Calculated properties

HSE06 run on LiN3 in R-3m, (11-20) surface, 8.1 Å film finished: specific surface energy = 0.13 J/m2
HSE12s run on Cu1 Rb2 S4 V1 (010) in Fddd, d_slab = 6.6 Å finished: E_vac − E_CBM = 2.55 eV
r2SCAN run on Cu1 Hf4 Zn1 in P4/mmm finished: E_f = -0.18 eV atom⁻¹
revTPSS run on pyrite-type magnesium ditelluride in Pa-3 finished: calculated direct band gap = 1.260 eV